First-principles data

harmonic transition-state theory on RPBE//rev-vdW-DF2 gives the reaction CH3CH2C(O)CHCHCHC* → CH3CH2C(O)CHCCHC* + H* on Ru(0001) a log10 of the forward rate constant in s⁻¹ at 200 °C of 11.0, a log10 of the forward rate constant in s⁻¹ at 300 °C of 11.4, a log10 of the forward rate constant in s⁻¹ at 400 °C of 11.7 and a log10 of the reverse rate constant in s⁻¹ at 300 °C, per site at unit coverages of 9.1.